Computed values

When Sr<sub>2</sub>Al<sub>2</sub>O<sub>5</sub> (space group Ima2) is calculated with r²SCAN shifted to the HSE06 gap, the long-wavelength limit of the optical refractive index n<sub>∞</sub> is 1.77, the ε<sub>inf</sub> is 3.14, the refractive index at a wavelength of 589 nm is 1.79, the zero-frequency electronic birefringence Δn(0) is 0.030, the birefringence at 589 nm is 0.032 and the Abbe coefficient is 53. We ran r2SCAN on GeO<sub>2</sub> (space group C2/c) and found that its elastic stiffness constant C<sub>11</sub> is 92.2 GPa, its elastic stiffness constant C<sub>12</sub> is 37.1 GPa, its elastic stiffness constant C<sub>13</sub> is 23.9 GPa, its elastic stiffness constant C<sub>22</sub> is 29.7 GPa, its elastic stiffness constant C<sub>23</sub> is 8.6 GPa and its elastic stiffness constant C<sub>33</sub> is 43.7 GPa. When BaZnF<sub>4</sub> (space group Pnma) is calculated with HSE06, the calculated VBM–CBM gap is 7.02 eV. We ran r2SCAN on Sc<sub>11</sub>Fe<sub>4</sub>In<sub>9</sub> (space group Cmmm) and found that its Sc 3d contribution to N(E<sub>F</sub>) in states per eV per Sc atom is 0.54, its Fe 3d contribution to N(E<sub>F</sub>) in states per eV per Fe atom is 0.55, its In 5s contribution to N(E<sub>F</sub>) in states per eV per In atom is 0.010 and its In 5p contribution to N(E<sub>F</sub>) in states per eV per In atom is 0.21. We ran r2SCAN on ordered Mg<sub>0.25</sub>Zn<sub>0.75</sub>Rh (space group R-3m) and found that its bare Drude plasma energy is 6.37 eV, its minimum principal-axis bare plasma energy ħω_p,min is 6.22 eV, its lowest plasmon frequency is 15.97 eV, its −ε′/ε″ (633 nm) is 0.25, its solar-weighted absorptance of an optically thick sample is 34 % and its light transmittance τ<sub>v</sub> of a 10 nm layer is 35 %. When TiNiCu (space group I4mm) is calculated with r2SCAN, the reflectance at 450 nm is 58 %, the reflectance at 550 nm is 51 %, the reflectance at 633 nm is 49 % and the reflectance at 650 nm is 48 %. When PdGaSb (space group P4<sub>2</sub>/mmc) is calculated with r2SCAN, the worst-axis ρ<sub>0λ</sub> is 14.6 ×10⁻¹⁶ Ω m². We ran r2SCAN on Li2Ca2Si5O13 (space group P-1) and found that its VB1–VB2 splitting is 0.00 eV.